Simulation summary

At the r2SCAN+rVV10 level, C4H14Br4N2Sn [P2_1/c, No. 14] shows a VB1–VB2 splitting of 0.00 eV.
According to r²SCAN, ordered Ga0.25Al0.75N [Cm, No. 8] has a VB1–VB2 splitting of 0.00 eV.
According to r2SCAN+rVV10, Ba2GeTe2Se2 [P2_1/m, No. 11] has a VB1–VB2 splitting of 0.35 eV.
At the r2SCAN+rVV10 level, ordered SnSe1.5S0.5 [R-3m, No. 166] shows a VB1–VB2 splitting of 0.05 eV.
According to r²SCAN, BaCaPa2O7 [I-4m2] has a VB1–VB2 splitting of 0.00 eV.
At the r2SCAN+rVV10 level, Tl2SrCeS4 [P2/m, No. 10] shows a VB1–VB2 splitting of 0.72 eV.
At the r2SCAN+rVV10 level, Rb4Ac3BiS8 [R-3m, No. 166] shows a VB1–VB2 splitting of 0.14 eV.
At the r2SCAN+rVV10 level, K2CeSc2Se6 [C2/m, No. 12] shows a VB1–VB2 splitting of 0.00 eV.